Calculated properties

* amorphous In-Zn oxide (In:Zn = 1:5), O atom (bonded to 1 In and 3 Zn; 3.62 Å from the defect) at an O vacancy with one H 2.7 Å away (charge -1; as H on metal; the missing O was bonded to 4 Zn; the metals nearest to the vacant site are Zn at 1.6 Å, Zn at 1.7 Å, Zn at 1.7 Å, Zn at 2.8 Å and Zn at 3.1 Å): HSE06 on r2SCAN geometries (remark: such values missed their lab check; a learned potential made the glass; metals trap two of the electrons, and in HSE06 such forms are almost never as stable as charge +1) nuclear quadrupole coupling constant C_Q of ¹⁷O -2.70 MHz